1. amorphous In-Zn oxide (In:Zn = 2:1), In atom (bonded to 5 O and 1 H; to 5 O without the defect; 1.82 Å from the defect) at interstitial H (charge -1; as H on metal; nearest metals In at 1.8 Å, In at 1.8 Å, In at 3.2 Å, In at 3.5 Å and In at 3.6 Å): r²SCAN (remark: not checked against measurements; a learned potential made the glass; usually not the lowest form at this charge; includes a lasting rearrangement of the glass; without the cell's charged background, about 0.2 eV higher per unit of positive charge; with the core hole its sign may differ) initial-state In 1s binding energy relative to the average for indium in the defect-free film 0.03 eV, initial-state In 1s core-level binding energy shift relative to the same atom in the defect-free structure -0.12 eV
2. amorphous In-Ga-Zn-O (In:Ga:Zn = 10:1:1), In atom (bonded to 5 O; 3.54 Å from the defect) at an O vacancy (charge +2; the missing O was bonded to 2 In and 1 Zn; nearest metals Zn at 1.9 Å, In at 2.2 Å, In at 2.3 Å, In at 3.2 Å and In at 3.5 Å): r²SCAN (remark: not checked against measurements; a learned potential made the glass; without the cell's charged background, about 0.2 eV higher per unit of positive charge; with the core hole its sign may differ) initial-state In 1s binding energy relative to the average for indium in the defect-free film 0.17 eV, initial-state In 1s core-level binding energy shift relative to the same atom in the defect-free structure 0.03 eV